DFT results

| crystal | system | method | remark | result |
|---|---|---|---|---|
| tetragonal (P42/nmc) Hf0.5Zr0.5O2 with Gd on 6.25% of the cation sites and compensating vacancies on 1.56% of the O sites | clamped to the polar phase's (111) plane at +2% biaxial strain, in its own lowest orientation, one quasi-random Hf15Zr15Gd2O63 cell | DFT-PBEsol | the same calculation in r2SCAN+rVV10 missed its lab check; the tetragonal cell is distorted, and is tetragonal only on average | mean static dielectric constant at fixed strain 35.3; out-of-plane static permittivity at fixed strain, fourfold axis about 55° from the film normal 35.8; smallest principal value of ε_r^S (static) 21.2; intermediate principal value of the clamped static dielectric tensor 35.8; largest principal static dielectric constant at fixed strain 48.9 |
| rutile TiO2 with 1 Hf for Ti in 8 formula units | (001) film at 0% biaxial strain, space group C2/m, the ideal rutile cell's axes a ≤ b, single domain at 0 K and fixed strain | DFT (LDA) | the same calculation in r2SCAN+rVV10 missed its lab check; undoped rutile TiO2 comes out much too soft | orientationally averaged static dielectric constant 185; static dielectric constant perpendicular to the film 222; static dielectric constant ε_0 in the a direction 166; static κ along the b axis 166; total (ionic + electronic) dielectric constant in the c direction 222 |
| P42/nmc tetragonal ZrO2, Nd on 12.5% of cation sites, compensating O vacancies on 3.12% of O sites | stress-free, one quasi-random Zr28Nd4O62 cell | DFT-PBEsol | the same calculation in r2SCAN+rVV10 missed its lab check | mean static dielectric constant at fixed strain 36.6; smallest principal value of ε_r^S (static) 27.2; intermediate principal value of the clamped static dielectric tensor 36.2; largest principal static dielectric constant at fixed strain 46.4 |
| monoclinic (P21/c) ZrO2 with Yb on 6.25% of the cation sites and compensating vacancies on 1.56% of the O sites | stress-free, one quasi-random Zr30Yb2O63 cell | DFT (r2SCAN) | - | mean static dielectric constant at fixed strain 19.7; smallest principal value of ε_r^S (static) 16.5; intermediate principal value of the clamped static dielectric tensor 20.7; largest principal static dielectric constant at fixed strain 22.1 |
| polar orthorhombic (Pca21) ZrO2 with Zn on 9.38% of the cation sites and compensating vacancies on 4.69% of the O sites | stress-free, one quasi-random Zr29Zn3O61 cell | DFT (LDA) | - | mean static dielectric constant at fixed strain 24.5; low-frequency dielectric constant along [100], the long axis, at constant strain 21.6; static relative permittivity ε_r along the b axis at constant strain 24.9; ε_c at fixed strain (static, polar axis) 27.1 |
| tetragonal (P42/nmc) ZrO2 with Si on 3.12% of the cation sites | stress-free, one quasi-random Zr31SiO64 cell | DFT (r2SCAN) | the same calculation in r2SCAN+rVV10 missed its lab check | mean static dielectric constant at fixed strain 48.1; smallest principal value of ε_r^S (static) 19.4; intermediate principal value of the clamped static dielectric tensor 62.0; largest principal static dielectric constant at fixed strain 62.9 |
| ZrO2:Y,F (P21/c monoclinic) with 6.25% cation-site Y and 3.12% anion-site F | stress-free, one quasi-random Zr30Y2O62F2 cell | hybrid DFT (HSE06) | - | mean static dielectric constant at fixed strain 18.9; smallest principal value of ε_r^S (static) 16.1; intermediate principal value of the clamped static dielectric tensor 19.8; largest principal static dielectric constant at fixed strain 21.0 |
| tetragonal (P42/nmc) ZrO2 with La on 3.12% of the cation sites and Ta on 3.12% of the cation sites | stress-free, one quasi-random Zr30LaTaO64 cell | DFT-PBEsol | the same calculation in r2SCAN+rVV10 missed its lab check | mean static dielectric constant at fixed strain 61.9; smallest principal value of ε_r^S (static) 21.3; intermediate principal value of the clamped static dielectric tensor 79.8; largest principal static dielectric constant at fixed strain 84.6 |